Computed values

Crystal  Case  Theory  Isotropic hyperfine constant a(⁷Li) [MHz]  ⁷Li dipolar hyperfine coupling T (A∥ = a_iso + 2T) [MHz]  ⁷Li quadrupole coupling constant (QCC) [MHz]  Spin density integrated over the atom's Voronoi cell [electrons]
periclase (magnesium oxide)  vacancy–Li defect pair (VMg–LiMg), charge -1, spin 1, about C2v symmetry, nucleus: Li with 6 O at 2.08 to 2.24 Å, part of the defect, 2.22 Å from the atom with the most spin  PBEsol on HSE06 geometries  -1.43  -0.76  -0.01  -0.006